Calculated properties

compound; symmetry; method; result
SnIr2Nb2Ge; Pm, #6; r2SCAN; "effective mass of electrons in the [101] direction 0.26 mₑ; effective mass of electrons in the [10−1] direction 0.31 mₑ; electron effective mass along b 0.31 mₑ"
Tl12O5Se; C2/m; r²SCAN+rVV10; V/N 24.1 Å³ per atom